Computed values

At the DFT (r2SCAN) level, IrPtGe4 (space group I41/amd, no. 141) shows a ΔHf of -0.27 eV per atom. At the r2SCAN+D3(BJ) level, TaNbI6Br2 (space group C2, no. 5) shows a ΔHf of -0.93 eV per atom. At the PET-OMat-S+D3(BJ) (machine-learned potential) level, B3N2As (space group R32) shows a ΔHf of -0.53 eV per atom. At the DFT-PBEsol level, Co5NiCu10 (space group Amm2, no. 38) shows a ΔHf of 0.15 eV per atom. According to PBEsol+D3(BJ), Na2AlGaP2H2 (space group Cm, no. 8) (remark: doubtful: it includes the strain energy of another functional's geometry) has a ΔHf of -0.39 eV per atom. According to DFT (r2SCAN), Na2AgTl3S6 (space group C2/m) has a ΔHf of -0.53 eV per atom. According to DFT (LDA), RbNa4I5 (space group C2/m, no. 12) (remark: doubtful: it includes the strain energy of another functional's geometry) has a ΔHf of -1.68 eV per atom. At the PET-OMat-S (machine-learned potential) level, Hg4S2SeTe (space group Amm2, no. 38) shows a ΔHf of -0.13 eV per atom. At the DFT-PBEsol level, W4MnCr7Ge2Si2 (space group Fmm2, no. 42) shows a ΔHf of -0.04 eV per atom. According to PET-OMAD-S (machine-learned potential), Ir5Pt (space group P4/mmm) has a ΔHf of 0.02 eV per atom. At the mBEEF level, HfTi3C2 (space group P-3m1, no. 164) (remark: doubtful: it includes the strain energy of another functional's geometry) shows a ΔHf of -0.67 eV per atom. At the r2SCAN+rVV10 level, RbMgCrF6 (space group P312, no. 149) (remark: doubtful: it includes the strain energy of another functional's geometry) shows a ΔHf of -3.38 eV per atom. According to DFT (r2SCAN), CaAgAu3P2 (space group Amm2, no. 38) has a ΔHf of -0.36 eV per atom. According to N12, V2O5 (space group P21/c, no. 14) (remark: doubtful: it includes the strain energy of another functional's geometry) has a ΔHf of -2.15 eV per atom. As measured, V2O5 (orthorhombic, Pmmn) has a formation enthalpy of -1558 kJ/mol (298 K). At the DFT (LDA) level, TiCrC (space group R3m, no. 160) (remark: doubtful: it includes the strain energy of another functional's geometry) shows a ΔHf of -0.38 eV per atom. According to DFT-PBEsol, SrScAgTe3 (space group Cmcm, no. 63) has a ΔHf of -1.10 eV per atom. According to DFT (r2SCAN), Sr2Pt2Sn (space group C2/c, no. 15) has a ΔHf of -0.96 eV per atom. According to DFT (r2SCAN), CsK3Li2Sb2 (space group Pm, no. 6) has a ΔHf of -0.61 eV per atom. At the DFT (r2SCAN) level, YLu2AlLa12O4 (space group Pmm2, no. 25) shows a ΔHf of -1.27 eV per atom. At the DFT (LDA) level, a free-standing 2D crystal of Hf3S5Te (space group P31m, no. 157) (1L) (remark: doubtful: it includes the strain energy of another functional's geometry) shows a ΔHf of -1.50 eV per atom. At the PET-MAD-S 1.6 (machine-learned potential) level, Zn2InPN4 (space group Pmn21, no. 31) shows a ΔHf of -0.49 eV per atom. According to hybrid DFT (HSE06), CaY2Au3 (space group P4/mmm, no. 123) (remark: doubtful: it includes the strain energy of another functional's geometry) has a ΔHf of -0.84 eV per atom. According to mBEEF, chalcopyrite ZnGeP2 (space group I-42d, no. 122) has a ΔHf of -0.25 eV per atom. In experiments on it, the formation enthalpy is -96.7 kJ/mol, or -0.251 eV/atom. According to hybrid DFT (HSE06), Nb4GeC2Sb (space group P-6m2) (remark: doubtful: it includes the strain energy of another functional's geometry) has a ΔHf of -0.60 eV per atom. According to rVV10, Bi4TeSe5 (space group Cm, no. 8) has a ΔHf of -0.34 eV per atom. At the DFT (r2SCAN) level, PdFe4Pt2 (space group Cm, no. 8) (remark: doubtful: it includes the strain energy of another functional's geometry) shows a ΔHf of -0.19 eV per atom. According to DFT (r2SCAN), Na2ZnFeF6 (space group Amm2, no. 38) (remark: doubtful: it includes the strain energy of another functional's geometry) has a ΔHf of -2.70 eV per atom. At the SCAN+rVV10 level, CdZnTe2 (space group I-42d) shows a ΔHf of -0.44 eV per atom. According to MACE-MPA-0 (machine-learned potential), SrPt2In2 (space group C2/m, no. 12) has a ΔHf of -0.67 eV per atom. According to DFT-PBEsol, Co8In (space group I4/mmm, no. 139) has a ΔHf of 0.08 eV per atom. According to DFT (r2SCAN), Pd3CuAu4 (space group Cmmm, no. 65) has a ΔHf of -0.11 eV per atom. According to SCAN+rVV10, Ca2ZrO4 (space group Pbam) (remark: doubtful: it includes the strain energy of another functional's geometry) has a ΔHf of -3.62 eV per atom.